First-principles data

| Formula | Symmetry | System | Theory | Remark | Result |
|---|---|---|---|---|---|
| LaCr2Si2C | P4/mmm | Sb substituting for Cr, 1 in 8 | DFT-HSE06 | doubtful: the cell isn't fully relaxed | substitution energy -0.76 eV |
| hexagonal ordered Ti2Sn0.5Si0.5N | #187 | - | r2SCAN+SOC | - | density of states within about 0.4 eV of the Fermi level 0.552 states/eV per atom |
| monoclinic cesium lithium magnesium sulfide CsLiMgS2 | #12 | P dopant on a S site (5-fold site), 1 out of 12 | DFT-PBEsol | - | net spin moment of the cell 1 μB; largest spin moment on one atom 0.464 μB |
| Mg14NbGa | P-6m2 | - | DFT-r2SCAN | - | lattice constant a 6.249 Å; lattice constant c 9.985 Å |
| tetragonal ordered GaP0.25As0.75 | #115 | neutral Ga-on-As antisite defect (site 2 of 2), vs. pure elements, 32 atoms/cell | DFT-r2SCAN | doubtful | formation energy 2.13 eV |
| hexagonal molybdenum indium sulfide Mo3InS3 | #176 | - | DFT-r2SCAN | - | formation energy -0.62 eV/atom |
| Zr3S | I-4 | - | DFT-PBEsol | - | formation energy -0.91 eV/atom |
| monoclinic thallium indium sulfide Tl5InS4 | #12 | freestanding sheet, 2 layers thick | r2SCAN+rVV10 | - | ionization energy 4.77 eV |
| tetragonal CrZn4 intermetallic | #87 | - | DFT-PBEsol | - | volume 13.9 Å³/atom |
| La8Ge5Te | I-4 | Pb substituting for Ge (site 1 of 2), 1 in 10 | DFT-PBEsol | - | substitution energy 0.54 eV |
| rhombohedral Bi2AsSe(10-10) slab | #166 | slab thickness = 10.6 Å | r2SCAN+D3(BJ)+SOC | - | work function 4.25 eV |
| triclinic FeLa2MgSeS5 | #1 | - | DFT-PBEsol | - | volume 20.2 Å³/atom |
| hexagonal zirconium cobalt boride ZrCo3B2 | #191 | - | DFT-PBEsol | - | density of states within about 0.4 eV of the Fermi level 0.542 states/eV per atom |
| monoclinic Pd7Cu3 intermetallic | #12 | neutral interstitial O atom, supercell size: 30 atoms, chemical potential limit: Pd-rich | MACE-MPA-0 (machine-learned potential) | - | formation energy 0.89 eV |
| Ca2Mg3Ir | P63/mmc | (10-10) surface, 5.1 Å film | r2SCAN+D3(BJ) | - | surface energy 0.88 J/m2 |
| orthorhombic Sr2Zn4AlSn3 intermetallic | #21 | Ga dopant on a Zn site (site 2 of 3), 1 out of 12 | DFT-HSE06 | - | density of states within about 0.4 eV of the Fermi level 0.199 states/eV per atom |